SiGeN2O (space group Cc) | revPBE+D3(BJ) (remark: doubtful: it includes the strain energy of another functional's geometry) | alloy formation enthalpy from the Cmc21 parent compounds Ge2N2O and Si2N2O 2.318 meV atom⁻¹
Si3GeN4O2 (space group P1) | GGA-PBE | alloy formation enthalpy from the Cmc21 parent compounds Ge2N2O and Si2N2O 2.665 meV atom⁻¹